At the HSE06 ΔSCF on r²SCAN+rVV10 geometries level, a C atom (in a molecule with no bond to the surface; bonded to 2 H and 2 C; C-C 1.48 to 1.52 Å) of intact adsorbed butanal on amorphous SiO2 surface with OH at an areal density of 4.1 nm⁻² (coverage 0.69 per nm²) (remark: its lab check passed, but had no case like this; one small patch, and a learned potential made the glass; the surface is metastable, as it has a lower form; at best metastable, as a reacted form is lower) shows a core-level C 1s binding energy (from the vacuum level of the adsorbate-free surface, calibrated to one measured line) of 290.91 eV.